We ran r²SCAN on ScCrS3 (R-3) (at 600 K) and found that its frequency below which phonons contribute 50% of κ_L is 74 1/cm and its frequency below which phonons contribute 90% of κ_L is 195 1/cm.
When Na2Dy2B2TeO10 (P2_1/c) (at T = 300 K) is calculated with r²SCAN, the frequency below which phonons contribute 50% of κ_L is 55 1/cm and the frequency below which phonons contribute 90% of κ_L is 145 1/cm.
We ran r²SCAN on VPt8 (I4/mmm) (at 600 K) and found that its frequency below which phonons contribute 50% of κ_L is 61 1/cm and its frequency below which phonons contribute 90% of κ_L is 133 1/cm.
We ran r²SCAN+rVV10 on RbLiSe (P4/nmm) (at T = 300 K) and found that its frequency below which phonons contribute 50% of κ_L is 48 1/cm and its frequency below which phonons contribute 90% of κ_L is 104 1/cm.
We ran r²SCAN on Lu6RuO12 (R-3) (at T = 300 K) and found that its frequency below which phonons contribute 50% of κ_L is 44 1/cm and its frequency below which phonons contribute 90% of κ_L is 153 1/cm.
We ran r²SCAN+rVV10 on Mn2HfTe4 (C2/m) (at 600 K) and found that its frequency below which phonons contribute 50% of κ_L is 36 1/cm and its frequency below which phonons contribute 90% of κ_L is 103 1/cm.
We ran r²SCAN on zirconium monosulfide (P4/nmm) (at T = 300 K) and found that its frequency below which phonons contribute 50% of κ_L is 91 1/cm and its frequency below which phonons contribute 90% of κ_L is 169 1/cm.
When Lu3AlO6 (Cmc21) (at 300 K) is calculated with r²SCAN, the frequency below which phonons contribute 50% of κ_L is 56 1/cm and the frequency below which phonons contribute 90% of κ_L is 180 1/cm.
When Ba2SrSi6O12N2 (P-3) (at T = 600 K) is calculated with r²SCAN, the frequency below which phonons contribute 50% of κ_L is 75 1/cm and the frequency below which phonons contribute 90% of κ_L is 619 1/cm.
We ran r²SCAN on La4O4Se3 (Amm2) (at T = 300 K) and found that its frequency below which phonons contribute 50% of κ_L is 50 1/cm and its frequency below which phonons contribute 90% of κ_L is 173 1/cm.
When CoNiSi4 (P4/mmm) (at T = 300 K) is calculated with r²SCAN, the frequency below which phonons contribute 50% of κ_L is 144 1/cm and the frequency below which phonons contribute 90% of κ_L is 297 1/cm.
When K2Ge(IO3)6 (R-3) (at T = 600 K) is calculated with r²SCAN, the frequency below which phonons contribute 50% of κ_L is 38 1/cm and the frequency below which phonons contribute 90% of κ_L is 200 1/cm.
We ran r²SCAN on Mn5Si3-type Y5Si3 (at T = 300 K) and found that its frequency below which phonons contribute 50% of κ_L is 49 1/cm and its frequency below which phonons contribute 90% of κ_L is 119 1/cm.
When Sn2OF5 (C2/m) (at T = 300 K) is calculated with r²SCAN, the frequency below which phonons contribute 50% of κ_L is 50 1/cm and the frequency below which phonons contribute 90% of κ_L is 257 1/cm.
We ran r²SCAN on BeZnSi2As4 (I-4) (at T = 300 K) and found that its frequency below which phonons contribute 50% of κ_L is 57 1/cm and its frequency below which phonons contribute 90% of κ_L is 114 1/cm.
We ran r²SCAN on aluminum phosphite (P6_3/m) (at T = 300 K) and found that its frequency below which phonons contribute 50% of κ_L is 63 1/cm and its frequency below which phonons contribute 90% of κ_L is 175 1/cm.
When CaNb4O11 (P6322) (at 300 K) is calculated with r²SCAN, the frequency below which phonons contribute 50% of κ_L is 75 1/cm and the frequency below which phonons contribute 90% of κ_L is 290 1/cm.
When MnInGaO4 (Imma) (at T = 600 K) is calculated with r²SCAN+U, the frequency below which phonons contribute 50% of κ_L is 63 1/cm and the frequency below which phonons contribute 90% of κ_L is 155 1/cm.
When Ba2Bi2Si4O13 (C2/c) (at T = 600 K) is calculated with r²SCAN, the frequency below which phonons contribute 50% of κ_L is 40 1/cm and the frequency below which phonons contribute 90% of κ_L is 388 1/cm.
We ran r²SCAN+rVV10 on TeSe5 (C2) (at 600 K) and found that its frequency below which phonons contribute 50% of κ_L is 33 1/cm and its frequency below which phonons contribute 90% of κ_L is 86 1/cm.
We ran r²SCAN on Zr(PO4)F (C2/c) (at T = 300 K) and found that its frequency below which phonons contribute 50% of κ_L is 62 1/cm and its frequency below which phonons contribute 90% of κ_L is 220 1/cm.
When La2SiO4Te (Pbcm) (at T = 600 K) is calculated with r²SCAN, the frequency below which phonons contribute 50% of κ_L is 57 1/cm and the frequency below which phonons contribute 90% of κ_L is 258 1/cm.
We ran r²SCAN on La2Al2GeS8 (Cmc2_1) (at T = 600 K) and found that its frequency below which phonons contribute 50% of κ_L is 37 1/cm and its frequency below which phonons contribute 90% of κ_L is 128 1/cm.
When Ca2Ga2Se2S3 (P-3m1) (at 300 K) is calculated with r²SCAN+rVV10, the frequency below which phonons contribute 50% of κ_L is 63 1/cm and the frequency below which phonons contribute 90% of κ_L is 121 1/cm.
We ran r²SCAN on dibarium silicide (Pnma) (at T = 300 K) and found that its frequency below which phonons contribute 50% of κ_L is 30 1/cm and its frequency below which phonons contribute 90% of κ_L is 86 1/cm.
We ran r²SCAN on ZnAlPS (R3m) (at T = 600 K) and found that its frequency below which phonons contribute 50% of κ_L is 56 1/cm and its frequency below which phonons contribute 90% of κ_L is 170 1/cm.
When spinel cadmium chromium selenide (at T = 600 K) is calculated with r²SCAN, the frequency below which phonons contribute 50% of κ_L is 39 1/cm and the frequency below which phonons contribute 90% of κ_L is 108 1/cm.
We ran r²SCAN on SrZrO3 (Pnma) (at 600 K) and found that its frequency below which phonons contribute 50% of κ_L is 72 1/cm and its frequency below which phonons contribute 90% of κ_L is 330 1/cm.
When ordered Sr0.5Ca0.5Se0.5S0.5 (R3m) (at T = 600 K) is calculated with r²SCAN+rVV10, the frequency below which phonons contribute 50% of κ_L is 68 1/cm and the frequency below which phonons contribute 90% of κ_L is 136 1/cm.
When LiCaN (Pnma) (at 600 K) is calculated with r²SCAN, the frequency below which phonons contribute 50% of κ_L is 106 1/cm and the frequency below which phonons contribute 90% of κ_L is 286 1/cm.
When Zn2SeS (P-4m2) (at 600 K) is calculated with r²SCAN, the frequency below which phonons contribute 50% of κ_L is 41 1/cm and the frequency below which phonons contribute 90% of κ_L is 89 1/cm.
We ran r²SCAN+U on FeCrTeO6 (P42nm) (at 600 K) and found that its frequency below which phonons contribute 50% of κ_L is 87 1/cm and its frequency below which phonons contribute 90% of κ_L is 209 1/cm.